According to r²SCAN, YMgCo2Ni2 (space group No. 44) has a per-atom electron population of the occupied Y(4d) states of 2.7, a barycentre of the filled part of the Y 4d band referenced to the Fermi energy of -2.66 eV, a per-atom electron population of the occupied Co(3d) states of 7.8, a barycentre of the filled part of the Co 3d band referenced to the Fermi energy of -2.39 eV, a per-atom electron population of the occupied Ni(3d) states of 8.9 and a barycentre of the filled part of the Ni 3d band referenced to the Fermi energy of -2.14 eV. At the r²SCAN+rVV10 level, C10H8CoN8O2 (space group No. 2) shows a per-atom electron population of the occupied Co(3d) states of 7.2, a Co 3d-band center vs. VBM (occupied states) of -2.04 eV, a per-atom electron population of the occupied C(2p) states of 2.4, a C 2p-band center vs. VBM (occupied states) of -5.75 eV, a per-atom electron population of the occupied O(2p) states of 4.6 and an O 2p-band center vs. VBM (occupied states) of -4.13 eV. According to r²SCAN, Y3Ru2Ge7 (space group No. 65) has a per-atom electron population of the occupied Y(4d) states of 2.1, a barycentre of the filled part of the Y 4d band referenced to the Fermi energy of -2.83 eV, a per-atom electron population of the occupied Ru(4d) states of 7.5, a barycentre of the filled part of the Ru 4d band referenced to the Fermi energy of -2.82 eV, a per-atom electron population of the occupied Ge(4s) states of 1.4 and a barycentre of the filled part of the Ge 4s band referenced to the Fermi energy of -8.77 eV. At the r²SCAN level, CaSnGe2O6 (space group No. 15) shows a per-atom electron population of the occupied Ge(4p) states of 1.0, a Ge 4p-band center vs. VBM (occupied states) of -5.98 eV, a per-atom electron population of the occupied O(2p) states of 5.1 and an O 2p-band center vs. VBM (occupied states) of -4.29 eV. At the r²SCAN+rVV10 level, CsInO (space group No. 64) shows a per-atom electron population of the occupied O(2p) states of 5.1 and a barycentre of the filled part of the O 2p band referenced to the Fermi energy of -3.66 eV. According to r²SCAN+U, V3O4F2 (space group No. 12) has a per-atom electron population of the occupied V(3d) states of 3.0, a V 3d-band center vs. VBM (occupied states) of -2.96 eV, a per-atom electron population of the occupied O(2p) states of 4.9, an O 2p-band center vs. VBM (occupied states) of -4.26 eV, a per-atom electron population of the occupied F(2p) states of 5.6 and a F 2p-band center vs. VBM (occupied states) of -6.42 eV. At the r²SCAN level, Ca2LaNbO6 (space group R3) shows a per-atom electron population of the occupied La(5d) states of 1.2, a La 5d-band center vs. VBM (occupied states) of -2.14 eV, a per-atom electron population of the occupied La(4f) states of 0.2, a La 4f-band center vs. VBM (occupied states) of -1.16 eV, a per-atom electron population of the occupied Nb(4d) states of 2.5 and a Nb 4d-band center vs. VBM (occupied states) of -3.15 eV. According to r²SCAN+U, LiSrLa3FeO8 (space group No. 38) has a per-atom electron population of the occupied La(5d) states of 1.2, a La 5d-band center vs. VBM (occupied states) of -2.32 eV, a per-atom electron population of the occupied La(4f) states of 0.2, a La 4f-band center vs. VBM (occupied states) of -1.51 eV, a per-atom electron population of the occupied Fe(3d) states of 5.6 and a Fe 3d-band center vs. VBM (occupied states) of -5.40 eV. At the r²SCAN level, Ag3In2Ga (space group Cmcm) shows a per-atom electron population of the occupied Ga(4s) states of 1.4, a barycentre of the filled part of the Ga 4s band referenced to the Fermi energy of -5.92 eV, a per-atom electron population of the occupied Ga(4p) states of 2.2 and a barycentre of the filled part of the Ga 4p band referenced to the Fermi energy of -3.27 eV. At the r²SCAN level, Ca2Au3Zn4Ga (space group No. 115) shows a per-atom electron population of the occupied Ga(4p) states of 3.2 and a barycentre of the filled part of the Ga 4p band referenced to the Fermi energy of -2.88 eV. According to r²SCAN+U, IrV3O9 (space group No. 15) has a per-atom electron population of the occupied Ir(5d) states of 6.7, an Ir 5d-band center vs. VBM (occupied states) of -3.07 eV, a per-atom electron population of the occupied V(3d) states of 2.9, a V 3d-band center vs. VBM (occupied states) of -5.02 eV, a per-atom electron population of the occupied O(2p) states of 4.8 and an O 2p-band center vs. VBM (occupied states) of -4.44 eV. At the r²SCAN level, Ba2Co2Ge2C (space group P-1) shows a per-atom electron population of the occupied Ge(4p) states of 3.4, a barycentre of the filled part of the Ge 4p band referenced to the Fermi energy of -2.44 eV, a per-atom electron population of the occupied C(2p) states of 3.4 and a barycentre of the filled part of the C 2p band referenced to the Fermi energy of -3.58 eV. At the r²SCAN+rVV10 level, Sr6Bi2NS (space group Fm-3m) shows a per-atom electron population of the occupied Bi(6s) states of 1.9, a barycentre of the filled part of the Bi 6s band referenced to the Fermi energy of -11.38 eV, a per-atom electron population of the occupied Bi(6p) states of 4.8, a barycentre of the filled part of the Bi 6p band referenced to the Fermi energy of -2.90 eV, a per-atom electron population of the occupied N(2p) states of 4.9 and a barycentre of the filled part of the N 2p band referenced to the Fermi energy of -3.18 eV. At the r²SCAN level, Pd2PtGa (space group P4/mmm) shows a per-atom electron population of the occupied Pd(4d) states of 9.2, a barycentre of the filled part of the Pd 4d band referenced to the Fermi energy of -2.84 eV, a per-atom electron population of the occupied Pt(5d) states of 9.0, a barycentre of the filled part of the Pt 5d band referenced to the Fermi energy of -3.04 eV, a per-atom electron population of the occupied Ga(4s) states of 1.2 and a barycentre of the filled part of the Ga 4s band referenced to the Fermi energy of -6.54 eV. At the r²SCAN level, Nb3Se3S (space group No. 176) shows a per-atom electron population of the occupied Nb(4d) states of 4.2, a barycentre of the filled part of the Nb 4d band referenced to the Fermi energy of -2.84 eV, a per-atom electron population of the occupied Se(4p) states of 4.3, a barycentre of the filled part of the Se 4p band referenced to the Fermi energy of -3.81 eV, a per-atom electron population of the occupied S(3p) states of 4.5 and a barycentre of the filled part of the S 3p band referenced to the Fermi energy of -5.25 eV. According to r²SCAN+rVV10, C12H11HgI2N3O2 (space group No. 2) has a per-atom electron population of the occupied Hg(5d) states of 9.9, a Hg 5d-band center vs. VBM (occupied states) of -6.75 eV, a per-atom electron population of the occupied C(2p) states of 2.6, a C 2p-band center vs. VBM (occupied states) of -5.51 eV, a per-atom electron population of the occupied O(2p) states of 4.4 and an O 2p-band center vs. VBM (occupied states) of -4.15 eV. According to r²SCAN, K2CaCeF8 (space group No. 119) has a per-atom electron population of the occupied F(2p) states of 5.6 and a F 2p-band center vs. VBM (occupied states) of -1.15 eV. According to r²SCAN, Sc6Bi2As (space group No. 189) has a per-atom electron population of the occupied As(4s) states of 1.5, a barycentre of the filled part of the As 4s band referenced to the Fermi energy of -11.71 eV, a per-atom electron population of the occupied As(4p) states of 4.0 and a barycentre of the filled part of the As 4p band referenced to the Fermi energy of -3.80 eV. According to r²SCAN+rVV10, C14H38N8NiO12 (space group P-1) has a per-atom electron population of the occupied C(2p) states of 2.5, a C 2p-band center vs. VBM (occupied states) of -6.04 eV, a per-atom electron population of the occupied O(2p) states of 4.7 and an O 2p-band center vs. VBM (occupied states) of -5.10 eV. At the r²SCAN level, La2GeSi (space group No. 36) shows a per-atom electron population of the occupied La(5d) states of 2.2, a barycentre of the filled part of the La 5d band referenced to the Fermi energy of -1.92 eV, a per-atom electron population of the occupied La(4f) states of 0.1, a barycentre of the filled part of the La 4f band referenced to the Fermi energy of -1.53 eV, a per-atom electron population of the occupied Ge(4s) states of 1.3 and a barycentre of the filled part of the Ge 4s band referenced to the Fermi energy of -8.42 eV. At the r²SCAN+rVV10 level, CuTa2Se6 (space group C2/m) shows a per-atom electron population of the occupied Cu(3d) states of 9.5, a barycentre of the filled part of the Cu 3d band referenced to the Fermi energy of -3.55 eV, a per-atom electron population of the occupied Ta(5d) states of 3.8, a per-atom electron population of the occupied Se(4p) states of 4.4 and a barycentre of the filled part of the Se 4p band referenced to the Fermi energy of -3.38 eV. According to r²SCAN, ScMn6Ge6 (space group No. 191) has a per-atom electron population of the occupied Ge(4p) states of 3.0 and a barycentre of the filled part of the Ge 4p band referenced to the Fermi energy of -3.61 eV. At the r²SCAN+rVV10 level, La6AuSe5 (space group No. 12) shows a per-atom electron population of the occupied Se(4p) states of 4.4 and a barycentre of the filled part of the Se 4p band referenced to the Fermi energy of -4.26 eV. According to r²SCAN+rVV10, BaSrVS4 (space group P21/m) has a per-atom electron population of the occupied Ba(5p) states of 6.0, a Ba 5p-band center vs. VBM (occupied states) of -13.43 eV, a per-atom electron population of the occupied V(3d) states of 3.7, a V 3d-band center vs. VBM (occupied states) of -3.13 eV, a per-atom electron population of the occupied S(3p) states of 5.0 and a S 3p-band center vs. VBM (occupied states) of -3.23 eV.